Calculated properties

- anatase titanium dioxide (I41/amd, #141), Ti-site Mn, charge -1, spin 2, about D2d symmetry: DD-PBE0 on HSE06 geometries sum of Mn atomic spin populations 3.67 electrons, sum of O atomic spin populations 0.17 electrons, sum of Ti atomic spin populations 0.17 electrons